Simulation summary

PBEsol+D3(BJ) gives orthorhombic CdHg4STe4 in Imm2 an energy of formation of -0.10 eV/atom. MS-PBEl predicts that orthorhombic TaRhPt in Imm2 has an energy of formation of -0.64 eV/atom. RPA@r2SCAN gives ScTaP2 in R-3m an energy of formation of -1.11 eV/atom. r2SCAN predicts that tetragonal TaAu in P4/mmm (superlattice period 3 + 3) has an energy of formation of -0.11 eV/atom.